## amorphous InGaZnO4 (cooled at 270 K/ps), Zn atom (bonded to 4 O; 3.99 Å from the defect) at an O vacancy (charge 0; the missing O was bonded to 1 In and 2 Ga; nearest metals Ga at 1.4 Å, Ga at 1.5 Å, In at 2.3 Å, In at 3.3 Å and In at 3.7 Å)
LAK on r2SCAN geometries results
remark: such values missed their lab check; a learned potential made the glass; includes a lasting rearrangement of the glass
C_Q (e²qQ/h) of ⁶⁷Zn: 34.0 MHz